Simulation summary

r²SCAN+D4 predicts that GaSiTe (P63mc) has a formation energy of -0.26 eV atom⁻¹.
r²SCAN+rVV10 predicts that Nd11As12Se11 (C2/m) has a formation energy of -1.65 eV atom⁻¹.
r²SCAN gives Sc3As2Se (Immm) a formation energy of -1.73 eV atom⁻¹.
r²SCAN predicts that TiB (Cmmm) has a formation energy of -0.74 eV atom⁻¹. In the lab, TiB (Pnma) shows a formation enthalpy of -160 kJ/mol, or -0.829 eV/atom (298 K).